Within Boltzmann equation in r²SCAN+rVV10, rhombohedral CdGaSbTe (R3m, rhombohedral) is found to have a coherence fraction κ_C/(κ_P + κ_C) at 300 K from r2SCAN BTE calculations of 0.72 %, a r2SCAN Boltzmann-transport lattice thermal conductivity anisotropy (highest/lowest direction) at 300 K of 1.26, a κ_lat along the lowest-conductivity axis (T = 300 K, BTE, r²SCAN) of 5.85 W/m·K, an average frequency-normalised phonon linewidth at 300 K (Boltzmann transport, r2SCAN) of 1.27 % and a κ_l,avg (300 K, phonon BTE, r2SCAN) of 6.87 W/m·K.
Within Boltzmann equation in r²SCAN, ZnGaON (Pmc21) is found to have a coherence fraction κ_C/(κ_P + κ_C) at 300 K from r2SCAN BTE calculations of 0.34 %, a r2SCAN Boltzmann-transport lattice thermal conductivity anisotropy (highest/lowest direction) at 300 K of 1.34, a κ_lat along the lowest-conductivity axis (T = 300 K, BTE, r²SCAN) of 32.28 W/m·K, an average frequency-normalised phonon linewidth at 300 K (Boltzmann transport, r2SCAN) of 0.95 % and a directionally averaged lattice contribution to the thermal conductivity at 300 K (DFT, r2SCAN) of 38.2 W/m·K.
Within Boltzmann equation in r²SCAN+rVV10, monoclinic Be2Sn2AsP3 (C2, monoclinic) is found to have a coherence fraction κ_C/(κ_P + κ_C) at 300 K from r2SCAN BTE calculations of 0.00 %, a r2SCAN Boltzmann-transport lattice thermal conductivity anisotropy (highest/lowest direction) at 300 K of 1.12, a κ_lat along the lowest-conductivity axis (T = 300 K, BTE, r²SCAN) of 27.15 W/m·K, an average frequency-normalised phonon linewidth at 300 K (Boltzmann transport, r2SCAN) of 0.40 % and a r²SCAN+rVV10 κ_l,avg at T = 300 K of 28.41 W/m·K.
Within Boltzmann equation in r²SCAN+rVV10, cubic Al4Sb3As (P-43m, cubic) is found to have a coherence fraction κ_C/(κ_P + κ_C) at 300 K from r2SCAN BTE calculations of 0.00 %, a r2SCAN Boltzmann-transport lattice thermal conductivity anisotropy (highest/lowest direction) at 300 K of 1.00, a κ_lat along the lowest-conductivity axis (T = 300 K, BTE, r²SCAN) of 43.72 W/m·K, an average frequency-normalised phonon linewidth at 300 K (Boltzmann transport, r2SCAN) of 0.30 % and a κ_l,avg (300 K, phonon BTE, r2SCAN) of 43.72 W/m·K.